DFT results

formula & space group & case & method & result & experimental value \\
\hline
RhCoPtAl & Pmmm & spins up-up-down & HSE06 & theoretical band gap 0.00 eV & - \\
cubic neptunium monotelluride (NpTe) & #225 & - & PBEsol & lattice constant a 6.082 Å; density 10.77 g/cm³; mean distance to the nearest neighbour 3.041 Å & a = 6.198 Å (NaCl type) \\